| crystal | space group | theory | result |
|---|---|---|---|
| PaTaO5 | C2/c, #15 | r²SCAN with independent particles and HSE06's gap, at 589 nm | Δn at 589 nm (for hν < direct Eg) 0.134; n at 589 nm (for ħω < direct Eg) 2.16 |
| Zr4Co2In3Sn2 | Pbam | r2SCAN meta-GGA | crystal density 7.93 g/cm3; signed distance to the hull of all other phases (positive above) 110 meV/atom; cohesive energy of the solid 4.52 eV per atom; density of states at the Fermi level 0.39 per eV per atom |